Calculated properties

Task: estimate the rev-vdW-DF2 result for the band of the Si-O stretch of OH bonded to Hf and Si (one mode per cell) at the reacting site after the step Hf-O-H* + GaMe3 → Hf-O-GaMe2* + CH4 (earlier: HfCl4 binds at O-H and loses Cl as HCl, then H2O replaces the grafted group's Cl with OH, releasing HCl (three times)) on alpha-cristobalite SiO₂ (101) surface carrying 4.9 × 10¹⁴ single silanols/cm² (1.6 nm² surface cell) (remark: not checked against measurements; the product may have lower forms).
Answer: infrared intensity (per cell, field normal to the surface) 31 km/mol

Task: estimate the r²SCAN+rVV10 result for the band of the torsion of OH bonded to Si (mixed with the motion of the slab's own bonds; 5 modes per cell) at the reacting site before the step O-H* + HfCl4 → O-HfCl3* + HCl on OH–Si(111) with one OH on every atop site (1.2 nm² surface cell) (remark: not checked against measurements; an idealized termination; less sure, as it couples to atoms that were held).
Answer: infrared intensity (per cell, field normal to the surface) 0.1 km/mol